Calculated properties

intermetallic Ca3Au9Sn2 in C2/m, no. 12, neutral point defect He(i), 28-atom simulation cell by HSE06 → mean density of states in a window of roughly ±0.4 eV centred on EF 0.276 states/eV per atom
intermetallic TiMoPd6 in Pmm2, no. 25, neutral point defect Va(Pd) (site 3 of 4), 32-atom simulation cell by rMS-RPBEl → mean density of states in a window of roughly ±0.4 eV centred on EF 0.663 states/eV per atom
La6As2SbBi3 in P-1, no. 2, point defect Te(Bi) (site 2 of 2), 1 out of 9 by r2SCAN+SOC → mean density of states in a window of roughly ±0.4 eV centred on EF 0.195 states/eV per atom
niobium ruthenium silicide (NbRu3Si2) in P4/mmm, no. 123, point defect Ni(Ru) (13-fold site), 1 out of 12 by SOGGA → mean density of states in a window of roughly ±0.4 eV centred on EF 0.500 states/eV per atom
Zr4C2SbS in P-6m2, no. 187 by HSE06 → mean density of states in a window of roughly ±0.4 eV centred on EF 0.315 states/eV per atom
intermetallic TiPtNiZn in I-4m2, no. 119, point defect Ta(Ti), 1 out of 8 by r²SCAN → mean density of states in a window of roughly ±0.4 eV centred on EF 0.675 states/eV per atom
vanadium platinum sulfide (VPt3S8) in P-3m1, no. 164, point defect Fe(Pt) (site 1 of 2), 1 out of 9 by r²SCAN (remark: doubtful: the run may have ended in a false, metastable or unconverged electronic or spin state) → mean density of states in a window of roughly ±0.4 eV centred on EF 0.346 states/eV per atom, spin polarisation near the Fermi level 33.48 %, total spin magnetic moment of the cell 5.064 Bohr magnetons, largest on-site spin moment 1.748 Bohr magnetons
CoPd2PtNi8B4 in Cm by HSE03 → mean density of states in a window of roughly ±0.4 eV centred on EF 0.441 states/eV per atom, spin polarisation near the Fermi level -20.73 %, largest on-site spin moment 2.357 Bohr magnetons
intermetallic U3Ru2NiAl3 in P31m, no. 157, neutral point defect H(i), 27-atom simulation cell by r²SCAN → mean density of states in a window of roughly ±0.4 eV centred on EF 1.018 states/eV per atom, spin polarisation near the Fermi level 45.90 %, total spin magnetic moment of the cell 17.06 Bohr magnetons, largest on-site spin moment 2.054 Bohr magnetons
Hf10PtSb5 in C2, neutral H interstitial, 32-atom cell by BLYP → mean density of states in a window of roughly ±0.4 eV centred on EF 0.639 states/eV per atom
barium palladium tin phosphide (BaPd4SnP2) in P4/mmm, no. 123 by TASK → mean density of states in a window of roughly ±0.4 eV centred on EF 0.503 states/eV per atom
intermetallic YAg5 in F-43m, no. 216, point defect Zn(Ag) (6-fold site), 1 out of 20 by MS1 → mean density of states in a window of roughly ±0.4 eV centred on EF 0.471 states/eV per atom
strontium tantalum niobium oxide (Sr2TaNbO6) in P4/mmm, no. 123 by LDA → mean density of states in a window of roughly ±0.4 eV centred on EF 0.225 states/eV per atom
intermetallic Ag2CuSn in Pmmn, no. 59, point defect In(Sn), with 12.5% indium by LDA → mean density of states in a window of roughly ±0.4 eV centred on EF 0.276 states/eV per atom
D019 Ti3Sn in P63/mmc, Cu substituting for Sn, 1 in 6 by PBEsol → mean density of states in a window of roughly ±0.4 eV centred on EF 1.187 states/eV per atom
intermetallic LaCu4Al8 in Immm, no. 71 by SCAN+rVV10 → mean density of states in a window of roughly ±0.4 eV centred on EF 0.281 states/eV per atom
intermetallic Sc2IrPt in Cmmm, no. 65, neutral point defect Va(Ir), 32-atom simulation cell by HISS → mean density of states in a window of roughly ±0.4 eV centred on EF 0.341 states/eV per atom
B1 scandium monoselenide by r2SCAN+rVV10 → mean density of states in a window of roughly ±0.4 eV centred on EF 0.618 states/eV per atom
CaCu5-type SrPt5 by LAK → mean density of states in a window of roughly ±0.4 eV centred on EF 0.632 states/eV per atom
LaNiCu2 in R3m, neutral Cu-on-Ni antisite, 32-atom cell by r²SCAN → mean density of states in a window of roughly ±0.4 eV centred on EF 0.555 states/eV per atom
zirconium copper gallium germanide (ZrCuGaGe) in P4/nmm, no. 129, point defect Li(Cu), 1 out of 8 by HSE06 → mean density of states in a window of roughly ±0.4 eV centred on EF 0.391 states/eV per atom
iridium boride (IrB3) in P63/mmc, no. 194, point defect C(B) (6-fold site), 1 out of 54 by r²SCAN → mean density of states in a window of roughly ±0.4 eV centred on EF 0.383 states/eV per atom
manganese aluminum germanide (Mn4AlGe) in Pmc21, no. 26, neutral point defect Mn(Al), 24-atom simulation cell by HSE06 → mean density of states in a window of roughly ±0.4 eV centred on EF 0.410 states/eV per atom, spin polarisation near the Fermi level -37.21 %, total spin magnetic moment of the cell 63.75 Bohr magnetons, largest on-site spin moment 3.943 Bohr magnetons
magnesium scandium nitride (MgSc3N) in Pm-3m, no. 221, neutral point defect Va(N), 35-atom simulation cell by PBEsol → mean density of states in a window of roughly ±0.4 eV centred on EF 0.963 states/eV per atom